Calculated properties

Formula	Case	Method	Remark	Result
a-In-Ga-Zn-O (In:Ga:Zn = 1:1:2) containing an H_i defect	sample #2 (162 atoms), Fermi level at the CBM, relative to ½H2	HISS	a learned potential made the glass; the activation energy is too high, to judge by measurements	lowest formation energy plus long-range migration barrier (charge +1) 0.81 eV
interstitial H in non-crystalline Ga-Zn oxide of metal ratio Ga:Zn = 1:1	sample #4 (162 atoms), Fermi level at the CBM, relative to ½H2	HSE06 (relaxed in HSE06)	a learned potential made the glass; the activation energy is too high, to judge by measurements	lowest formation energy plus long-range migration barrier (charge +1) 0.96 eV
oxygen vacancy (V_O) in amorphous indium zinc oxide with In:Zn = 1:2	sample #2 (156 atoms), Fermi level at the CBM, relative to ½O2	r2SCAN	a learned potential made the glass; not checked against measurements; corrected for the glass's own relaxation	lowest formation energy plus long-range migration barrier (charge +2) 2.58 eV
low-density amorphous InGaZnO4 (mass density 5.24 g/cm³) containing an H_i defect	sample #1 (168 atoms), Fermi level at the CBM, relative to ½H2	DD-PBE0	a learned potential made the glass; the activation energy is too high, to judge by measurements	lowest formation energy plus long-range migration barrier (charge +1) 0.97 eV
a-In-Ga-Zn-O (In:Ga:Zn = 2:1:1) containing an H_i defect	sample #6 (171 atoms), Fermi level at the CBM, relative to ½H2	HISS	a learned potential made the glass; the activation energy is too high, to judge by measurements	lowest formation energy plus long-range migration barrier (charge +1) 0.50 eV
oxygen vacancy (V_O) in amorphous indium zinc oxide with In:Zn = 1:1	sample #6 (162 atoms), Fermi level at the CBM, relative to ½O2	HISS	a learned potential made the glass; not checked against measurements	lowest formation energy plus long-range migration barrier (charge +2) 4.23 eV
V_O in amorphous In-Ga-Zn-O (In:Ga:Zn = 3:1:1 at. ratio)	sample #1 (168 atoms), Fermi level at the CBM, relative to ½O2	DD-PBE0	a learned potential made the glass; not checked against measurements	lowest formation energy plus long-range migration barrier (charge +2) 3.90 eV
a-In-Ga-Zn-O (In:Ga:Zn = 1:3:2) containing an H_i defect	sample #8 (168 atoms), Fermi level at the CBM, relative to ½H2	HISS	a learned potential made the glass; the activation energy is too high, to judge by measurements	lowest formation energy plus long-range migration barrier (charge +1) 1.06 eV
a-In-Ga-Zn-O (In:Ga:Zn = 2:2:1) containing an H_i defect	sample #7 (168 atoms), Fermi level at the CBM, relative to ½H2	HSE06 (relaxed in HSE06)	a learned potential made the glass; the activation energy is too high, to judge by measurements	lowest formation energy plus long-range migration barrier (charge +1) 0.36 eV
a-In-Ga-Zn-O (In:Ga:Zn = 2:3:1) containing an H_i defect	sample #6 (174 atoms), Fermi level at the CBM, relative to ½H2	HSE06 (relaxed in HSE06)	a learned potential made the glass; the activation energy is too high, to judge by measurements	lowest formation energy plus long-range migration barrier (charge +1) 0.49 eV
interstitial H in non-crystalline Ga-Zn oxide of metal ratio Ga:Zn = 2:1	sample #1 (168 atoms), Fermi level at the CBM, relative to ½H2	HISS	a learned potential made the glass; the activation energy is too high, to judge by measurements; the highest saddle's energy is only estimated	lowest formation energy plus long-range migration barrier (charge +1) 1.63 eV
an O vacancy in amorphous In-Ga oxide (In:Ga = 1:2)	mean over samples, Fermi level at the conduction band minimum, against ½O2	HISS	a learned potential made the glass; not checked against measurements	lowest formation energy plus long-range migration barrier (charge +2) 4.94 eV
oxygen vacancy (V_O) in amorphous indium gallium oxide with In:Ga = 1:1	sample #8 (180 atoms), Fermi level at the CBM, relative to ½O2	HISS	a learned potential made the glass; not checked against measurements	lowest formation energy plus long-range migration barrier (charge +2) 4.52 eV
a-In-Ga-Zn-O (In:Ga:Zn = 2:1:2) containing an H_i defect	sample #5 (161 atoms), Fermi level at the CBM, relative to ½H2	HSE06 (relaxed in HSE06)	a learned potential made the glass; the activation energy is too high, to judge by measurements	lowest formation energy plus long-range migration barrier (charge +1) 0.14 eV
interstitial H in non-crystalline Ga-Zn oxide of metal ratio Ga:Zn = 5:1	sample #2 (174 atoms), Fermi level at the CBM, relative to ½H2	DD-PBE0	a learned potential made the glass; the activation energy is too high, to judge by measurements	lowest formation energy plus long-range migration barrier (charge +1) 1.45 eV
oxygen vacancy (V_O) in amorphous gallium zinc oxide with Ga:Zn = 1:5	sample #2 (150 atoms), Fermi level at the CBM, relative to ½O2	DD-PBE0	a learned potential made the glass; not checked against measurements	lowest formation energy plus long-range migration barrier (charge +2) 5.44 eV